| crystal | case | method | remark | Bader charge state (average net charge) of newly added Cl attached to 1 Hf [e] | average Cl-Hf distance for added Cl with 1 bonded Hf neighbors [Å] |
|---|---|---|---|---|---|
| initially bare m-HfO2(-111) at an oxygen replacement density of 6.9 nm⁻², with 2 Cl taking the place of each O | cell area 1.31 nm² | r2SCAN+rVV10 | a rebuilt layer, which a real surface needn't reach | -0.59 | 2.324 |